CrB-type yttrium monosilicide by r2SCAN, with faces that a learned potential relaxed and DFT didn't → energy of formation of a 5 nm nanocrystal based on surface slabs optimised with an ML potential instead of DFT -0.650 eV atom⁻¹
Ag₁₁Cr₆O₂₄ in No. 12 by r2SCAN+U (remark: the magnetic order is undecided) → site magnetic moment (max.) 0.16 Bohr magnetons, spontaneous magnetization 0.02 T, absolute value of the spin polarization at E_F 44 %, energy change from FM to the most stable non-FM ordering -1 meV per magnetic atom